Simulation summary

With DFT-HSE06, we obtain for Cs3ScAs2 (space group Ibam, No. 72) a calculated energy band gap of 1.16 eV.
With DFT-HSE06, we obtain for LiSnP (space group R3m, No. 160) a calculated energy band gap of 0.85 eV.
Calculations on CdAs2O6 (space group P-31m, No. 162) with DFT-HSE06 yield a calculated energy band gap of 4.32 eV.
With r2SCANh, we obtain for Mg11BeSi12As24 (space group P1, No. 1) a calculated energy band gap of 1.95 eV.
With DFT-HSE06, we obtain for Zn3Al2Sn3N8 (space group Pc, No. 7) a calculated energy band gap of 1.95 eV.
With DFT-HSE06, we obtain for Mg3B2N4 (space group I213, No. 199) a calculated energy band gap of 4.71 eV.
Calculations on ZnSnTeO6 (space group Pbcn, No. 60) with DFT-HSE06 yield a calculated energy band gap of 2.25 eV.
Calculations on Gd4Lu2Al9SiO23N (space group C2, No. 5) with DFT-HSE06 yield a calculated energy band gap of 4.44 eV.